{"compound": "ordered Mg0.5Cd0.5S0.5Se0.5", "space_group": "No. 31", "system": "(100) slab, 8.3 Å film", "method": "BLYP", "conduction band minimum below the vacuum level [eV]": 3.62}